Computed values

1. cubic LaEu3Po4 (space group No. 221): PBEsol (remark: doubtful) density of states N(E) averaged over approximately E_F ± 0.4 eV 1.506 states/eV per atom
2. CdRh2In (space group Fm-3m): HISS volume 16.0 Å3/atom
3. tetragonal Ti4MoIr3 (space group No. 123): PBEsol (remark: doubtful: the cell is unstable against strain in DFT) elastic constant C11 212.8 GPa, elastic constant C12 293.2 GPa, elastic constant C13 163.6 GPa, elastic constant C33 382.4 GPa, elastic constant C44 65.68 GPa
4. monoclinic CsAuTeSe2 (space group No. 15): PBEsol θ_D^el 117.8 K